First-principles data

HfLi₂TeO₆ (No. 146), ion: Li, by: vacancy | the learned potential PET-MAD (on structures that it relaxed and DFT didn't) | migration barrier for Li by vacancies, by a learned potential: 1.42 eV | migration barrier for Li by vacancies in all three directions, by a learned potential: 1.49 eV